Computed values

Crystal & Symmetry & System & Functional & Remark & Result \\
\hline
Ca$_2$InNPd & P4/mmm, #123 & - & GGA-PBEsol & - & B$_0$ 74 GPa \\
Sr2LaBiO6 & R-3 & - & HISS & - & c$_{33}$ 173.7 GPa; c$_{44}$ 50.38 GPa; Poisson's ratio from the Hill-averaged bulk and shear moduli 0.301; longitudinal wave velocity of the polycrystalline aggregate 5.464 km/s; transverse elastic wave velocity in the polycrystal 2.917 km/s; Debye temperature from elastic constants 386.6 K \\
AsGa$_3$InP$_3$ & R3m, #160 & -1.5% (0001) biaxial strain & r²SCAN & - & lowest optical phonon frequency at Γ (imaginary shown as negative) 44.97 1/cm \\
LiIrTe2 & P-3m1 & +2.25% shear strain between [11-20] and [1-100] & GGA-PBEsol & - & lowest optical phonon frequency at Γ (imaginary shown as negative) 145.5 1/cm \\
Hg$_2$SeTe$_2$Zn & P3m1, #156 & - & Stillinger-Weber (force field) & - & shear modulus (VRH average) 17.19 GPa; modulus of elasticity (Hill average) 46.10 GPa; c$_{11}$ 75.08 GPa; c$_{12}$ 37.57 GPa; c$_{13}$ 34.01 GPa; c$_{33}$ 73.41 GPa \\
Al$_2$WZn & I$\bar{4}$m2, #119 & at 15 gigapascals & HISS & - & lowest optical phonon frequency at Γ (imaginary shown as negative) 165.5 1/cm \\
VMnGa & I4mm & - & SCAN+rVV10 & - & density of states N(E) averaged over approximately E$_F$ ± 0.2 eV 0.936 states/eV per atom; Fermi-surface average of v$_F$ 2.478 10⁵ m/s \\
Hf$_2$IrMn$_3$ & R$\bar{3}$m, #166 & -2% (11$\bar{2}$0) biaxial strain & PBEsol+SOC & not the ground state & calculated VBM–CBM gap 0.00 eV \\
RaMgSbH & P3m1 & - & WC & - & calculated VBM–CBM gap 1.65 eV \\
Br$_6$CdLi$_2$Sn & R3, #146 & - & PET-MAD-S 1.6 (machine-learned potential) & - & c$_{44}$ 10.69 GPa; Poisson's ratio from the Hill-averaged bulk and shear moduli 0.318; longitudinal wave velocity of the polycrystalline aggregate 2.926 km/s; transverse elastic wave velocity in the polycrystal 1.511 km/s; Debye temperature from elastic constants 166.8 K \\
Rh$_3$Ti & Pm$\bar{3}$m, #221 & - & r²SCAN & without LO-TO splitting & highest Γ-point phonon frequency 220 1/cm \\
MoPdTi$_2$ & P4/mmm, #123 & - & GGA-PBEsol & - & c$_{13}$ 119.2 GPa; c$_{33}$ 284.9 GPa; c$_{44}$ 40.05 GPa; Poisson's ratio from the Hill-averaged bulk and shear moduli 0.367; longitudinal wave velocity of the polycrystalline aggregate 5.535 km/s; transverse elastic wave velocity in the polycrystal 2.537 km/s \\
AlCTaZr & P6$_3$mc, #186 & - & r²SCAN & - & density of states N(E) averaged over approximately E$_F$ ± 0.2 eV 0.319 states/eV per atom \\
Cr$_2$GeSn$_3$ & Amm2, #38 & - & HSE & - & shear modulus (VRH average) 76.99 GPa; modulus of elasticity (Hill average) 191.0 GPa; ω$_{max}$(Γ) of the simulation cell 282.1 1/cm; excess enthalpy over a mechanical mixture of I4/mmm CrSn$_2$ and I4/mmm CrGe$_2$ 50.00 meV/atom; Poisson's ratio from the Hill-averaged bulk and shear moduli 0.240; longitudinal wave velocity of the polycrystalline aggregate 5.112 km/s \\
Ge$_2$NiPdSi$_2$ & R$\bar{3}$m, #166 & - & SevenNet-0 (machine-learned potential) & doubtful: it relaxed to a cell whose proportions differ from the given one's by over 8% & c$_{44}$ 16.14 GPa; Poisson's ratio from the Hill-averaged bulk and shear moduli 0.454; longitudinal wave velocity of the polycrystalline aggregate 4.572 km/s; transverse elastic wave velocity in the polycrystal 1.327 km/s; Debye temperature from elastic constants 179.7 K \\
ScZrTaO6 & P42nm & - & GGA-PBEsol & - & CBM effective mass 1.37 m_e \\